| Compound | Space group | Theory | Result |
|---|---|---|---|
| Pd2Zr2P3 | C2/m, No. 12 | DFT (r2SCAN) | volume 17 Å³ per atom |
| LiAlB14 | Imma | DFT (r2SCAN) | mean Li Bader volume 3.6 Å^3; mean Al Bader volume 3.6 Å^3; mean B Bader volume 8.2 Å^3 |
| PtMnCaGe2 | I-4m2, No. 119 | DFT (r2SCAN) | G-modulus 49.6 GPa; Young modulus 127 GPa; Poisson's ratio σ 0.28; density ρ 7.86 g/cc; incompressibility K 93.6 GPa; universal elastic anisotropy index 0.10 |
| Cu3PtCa2Ge4 | P-4m2, No. 115 | DFT (r2SCAN) | Cu–Ge nearest-neighbor distance 2.38 Å; Pt–Ge nearest-neighbor distance 2.49 Å; Ca–Ge nearest-neighbor distance 3.19 Å |
| Zr4HgS8 | R-3m, No. 166 | r²SCAN+rVV10 | mean Hg Bader volume 38.5 Å^3; mean Zr Bader volume 12.3 Å^3; mean S Bader volume 29.6 Å^3 |
| WVCa2O6 | P2_1/c, No. 14 | r²SCAN+U | magnitude of the V spin magnetic moment with spin-orbit coupling 1.98 Bohr magnetons |
| Rb4U3O16As2 | P2_1/m, No. 11 | DFT (r2SCAN) | splitting of the top two valence bands 0.00 eV |
| Ga3Ni12Mo | P4/mmm, No. 123 | DFT (r2SCAN) | orbital-resolved DOS at EF for Mo 4d (eV⁻¹ per Mo atom) 0.76; orbital-resolved DOS at EF for Ni 3d (eV⁻¹ per Ni atom) 0.46; orbital-resolved DOS at EF for Ga 4s (eV⁻¹ per Ga atom) 0.029; orbital-resolved DOS at EF for Ga 4p (eV⁻¹ per Ga atom) 0.10 |